DFT results

crystal; symmetry; case; functional; remark; calculated VBM–CBM gap [eV]
La2Ni4P3(100) surface; I-4m2, No. 119; film 5.9 angstroms in thickness; HSE06; -; 0.00
In2MnZr2S6; C2/m; (010) surface, 10.9 Å film; PBEsol+DMFT; not the ground state; 1.05
PbFCl-type BaFI(100) surface; -; film 9.2 angstroms in thickness; HSE06@PBE; -; 4.58
BaMgO2; P4/nmm, No. 129; -; OFR2; -; 2.79
WRh4Pt4; I4/mmm; (100) surface, 8.2 Å film; rMS-RPBEl; -; 0.00
WRh3(10-11) surface; P63/mmc, No. 194; film 15.9 angstroms in thickness; GAM; -; 0.00
BaAgBiTe3; P21/m; -; HISS; -; 1.48
LaIrNi2; R3m; (11-20) surface, 8.4 Å film; HSE06; -; 0.00
CdZn4S3Te2; Imm2, No. 44; -; HISS+SOC; -; 1.91
Ta4CoSi; I422, No. 97; -; HSE06; -; 0.00
PtAg; R-3m, No. 166; -; HSEsol; -; 0.00
ZrSn3Te8; P2/m, No. 10; -; HSE06+D3(BJ); -; 0.00